{"formula": "α-cristobalite SiO2(101) with 4.9 single silanols per nm²", "case": "band of the Si-O stretch of OH bonded to Si (mixed with the motion of the slab's own bonds; 2 modes per cell) at the reacting site after the step O-HfCl3* + tBuOH → O-HfCl2(OtBu)* + HCl (earlier: HfCl4 binds at O-H and loses Cl as HCl), 1.6 nm² cell", "xc": "PBEsol", "remark": "not checked against measurements; the product may have lower forms; rough, from few k-points", "infrared intensity (per cell, summed over both in-plane directions) [km/mol]": 260}